barium strontium silicide (Ba3SrSi6) (No. 38) by PET-OMat-S (machine-learned potential) (remark: doubtful: the cell and its end members may not have kept one structure) → formation energy referenced to the Cmcm phases of Sr2Si3 and Ba2Si3 0.147 meV per atom